Calculated properties

Calculations on the (0001) surface of α-Ga2O3 (space group R-3c) (9.0 Å film) with DFT-r2SCAN yield a calculated smallest direct gap of 3.551 eV. As measured, bulk Ga2O3 (α (corundum), R-3c) has a smallest direct gap of 5.3 eV.